Simulation summary

YbPdCu4 intermetallic (No. 216), Y dopant on an Yb site (Y_Yb), 1 in every 4 substituted; HSE06 hybrid DFT; ΔE_sub: -0.93 eV
Ca5Ir3O12 (calcium iridium oxide) (No. 189); rev-vdW-DF2; electronic DOS in a window of about ±0.4 eV centered on the Fermi energy: 0.542 states/eV per atom
indium bismuthide (InBi) (No. 87), neutral In-on-Bi antisite defect (In_Bi), 24-atom host supercell; r2SCAN meta-GGA; average nearest-neighbor outward relaxation at the defect site: -0.034 Å; maximum change in position of a host atom: 0.139 Å
Cs4KH5 (cesium potassium hydride), (11-20)-oriented slab, slab thickness of about 9 Å, surface indexed in the ordered cell; HSE06 hybrid DFT; computed minimum direct band gap: 2.906 eV
Na2SrPbCl6 (sodium strontium lead chloride) (No. 146), neutral Na vacancy (V_Na) (site 1 of 2), 40-atom host supercell; vdW-DF2; total magnetic moment per cell: 0.993 μ_B; maximum local spin moment: 0.049 μ_B
tetragonal SmZn$_2$Al$_2$ (I4/mmm, #139), neutral aluminum antisite on the samarium site, 25-atom cell, μ$_i$ = μ$_i$(pure element); GGA-PBEsol (remark: not the ground state); formation enthalpy: 3.10 eV
Sr2PtNi3Sb4 (strontium platinum nickel antimonide) (No. 115), neutral Pt-on-Sb antisite defect (Pt_Sb) (site 2 of 3), 30-atom host supercell; BEEF-vdW; electronic DOS in a window of about ±0.4 eV centered on the Fermi energy: 0.606 states/eV per atom
La5Pb3S (lanthanum lead sulfide) (No. 193), neutral Pb vacancy (V_Pb), relative to the pure elements, supercell of 36 atoms; r2SCAN meta-GGA; formation enthalpy: 3.30 eV
Sc3C (scandium carbide) (No. 166), (11-20) face, 8.2 Å slab; r²SCAN+rVV10 (remark: doubtful: it includes the strain energy of another functional's geometry); surface formation energy: 1.73 J m⁻²
Rb2TeCl6 (I4/m); mBEEF (remark: doubtful); hole effective mass (harmonic mean over directions): 2.791 m_0
Ga3AlSb4 (Pm), In substituting for Al, 1 in 4; SevenNet-0 (machine-learned potential); ΔE_sub: 0.22 eV
Ti2Nb5Mo (I4/mmm), (100) surface, 6.8 Å film; r²SCAN+D3(BJ)-ATM; surface formation energy: 2.41 J m⁻²
V4AgTe8 (vanadium silver telluride) (No. 216), (001) face, 16.3 Å slab; r2SCAN meta-GGA; total magnetic moment per atom: 0.51 Bohr magnetons per atom
Zr4FeCo intermetallic (No. 97), Mo dopant on a Zr site (Mo_Zr), 1 in every 16 substituted; HSE06 hybrid DFT; electronic DOS in a window of about ±0.4 eV centered on the Fermi energy: 0.652 states/eV per atom
Nb4Mo intermetallic (No. 87), (100) face, 10.9 Å slab; r2SCAN meta-GGA; electronic DOS in a window of about ±0.2 eV centered on the Fermi energy: 1.029 states/eV per atom
Ti5In6 intermetallic (No. 12), Ta dopant on a Ti site (Ta_Ti) (site 2 of 3), 1 in every 15 substituted; GGA-PBEsol; cell length a: 8.475 Å; length of lattice vector b: 13.16 Å; c: 4.526 Å; mean distance between the dopant and its 10 nearest neighbours: 2.907 Å; volume change per atom: 0.266 %
GaInSSe (No. 31), (100) face, 9.7 Å slab; HISS; computed band gap: 2.00 eV
SrAgP (strontium silver phosphide) (No. 194), Cs dopant on a Sr site (Cs_Sr), 1 in every 18 substituted; vdW-DF-cx (remark: doubtful: it includes the strain energy of another functional's geometry); ΔE_sub: 2.09 eV
cesium hexabromouranate(IV) (Cs2UBr6) (No. 225); rMS-RPBEl (remark: doubtful: it includes the strain energy of another functional's geometry); heat of formation: -1.52 eV/atom
bcc vanadium, (111) face, 16.2 Å slab; r2SCAN meta-GGA; electronic DOS in a window of about ±0.2 eV centered on the Fermi energy: 1.602 states/eV per atom
Fr2ScAgCl6 (I4/mmm), S substituting for Cl, 1 in 18; r²SCAN+D3(BJ); ΔE_sub: 3.02 eV
MoCr4 (I4/m), neutral Mo vacancy, 25-atom cell; GGA-PBEsol (remark: doubtful: the average over energy may be far from the value at the Fermi level itself, and can even change the other way); electronic DOS in a window of about ±0.4 eV centered on the Fermi energy: 0.821 states/eV per atom
CdPb3SeTe3 (No. 8); GGA-PBEsol; heat of formation: -0.38 eV/atom
CdZn3Se2Te2 (P3m1), (11-20) surface, 4.2 Å film; HSE06 hybrid DFT; surface formation energy: 0.15 J m⁻²